Simulation summary

DFT (r2SCAN) run on GaCo2Ge(110) surface (Fm-3m) finished: adsorption energy of whole H2 in r2SCAN = -0.32 eV
DFT (r2SCAN) run on In3ZnPd3Rh(11-20) surface (R-3m) finished: adsorption energy of whole H2 in r2SCAN = -0.37 eV
DFT (r2SCAN) run on ZnLaSbO(102) surface (P4/nmm) finished: adsorption energy of whole H2 in r2SCAN = -0.09 eV
DFT (r2SCAN) run on W3KTe3(10-10) surface (P6_3/m) finished: adsorption energy of whole H2 in r2SCAN = -0.08 eV
DFT (r2SCAN) run on Pr2Co3Ge5 (Ibam), (010) surface finished: adsorption energy of whole H2 in r2SCAN = -0.14 eV
DFT (r2SCAN) run on Li6Mg5Ni14Cu4Bi16 (R-3m), (0001) surface finished: adsorption energy of whole H2 in r2SCAN = -0.21 eV
DFT (r2SCAN) run on Mg3Y6O2N2Se6F2(112) surface (P-1) finished: adsorption energy of whole H2 in r2SCAN = -0.14 eV
DFT (r2SCAN) run on Ti3RhSe6(0001) surface (R-3) finished: adsorption energy of whole H2 in r2SCAN = -0.37 eV
DFT (r2SCAN) run on SnHfO4(11-1) surface (P2/c) finished: adsorption energy of whole H2 in r2SCAN = -0.24 eV
DFT (r2SCAN) run on double perovskite strontium yttrium tantalate(010) surface finished: adsorption energy of whole H2 in r2SCAN = -0.18 eV
DFT (r2SCAN) run on magnesium nitride(111) surface (Ia-3) finished: adsorption energy of whole H2 in r2SCAN = -0.07 eV
DFT (r2SCAN) run on AlIrO4 (Cmmm), (010) surface finished: adsorption energy of whole H2 in r2SCAN = -0.12 eV
DFT (r2SCAN) run on majindeite (Mo3Mg2O8), (10-10) surface finished: adsorption energy of whole H2 in r2SCAN = -0.23 eV
DFT (r2SCAN) run on VSr3O4N(100) surface (P2_1/c) finished: adsorption energy of whole H2 in r2SCAN = -0.14 eV
DFT (r2SCAN) run on In14Ba13OSe12(010) surface (Cm) finished: adsorption energy of whole H2 in r2SCAN = -0.09 eV
DFT (r2SCAN) run on Ga17As15(110) surface (I-43m) finished: adsorption energy of whole H2 in r2SCAN = -0.08 eV